DFT results

arsenious oxide (space group C2), freestanding sheet, layer count 1; PET-MAD-S 1.6+D3(BJ) (machine-learned potential); cleavage energy Ecl 0.21 J/m²
In₃S₄ (space group P1̄), neutral B interstitial, supercell of 35 atoms; mBEEF; electronic density of states near the Fermi level (within about 0.4 eV) 0.136 states/eV per atom
Hf₅N₄(101) surface (space group I4/m), 11.5 Å thin film; HSE06; electronic density of states near the Fermi level (within about 0.2 eV) 0.347 states/eV per atom
Ru₂CoAl₂(001) surface (space group I4/mmm), 14.0 Å thin film; HISS (remark: doubtful: it includes the strain energy of another functional's geometry); γ_surf 1.31 J/m²
Sn3Ge3Se5Te (space group P3m1), Pb substituting for Sn (site 2 of 3), 1 in 9; HSE06; computed largest gap near EF 0.389 eV; computed gap between the highest occupied and lowest unoccupied levels 0.389 eV
LaCO(010) surface (space group C2/m), 5.9 Å thin film; PBEsol; EA 1.61 eV
chalcopyrite CuAlSe2 (space group I-42d), Ni substituting for Cu, 25% Ni; mBJ; total magnetic moment per cell 1 μB; largest single-site spin moment (m_max) 0.940 μB
ordered Ga₀.₃₇₅Al₀.₆₂₅P (space group Amm2), As on the P site (site 5 of 6), 1 out of 16; HSE06; computed largest gap near EF 2.168 eV; computed gap between the highest occupied and lowest unoccupied levels 2.168 eV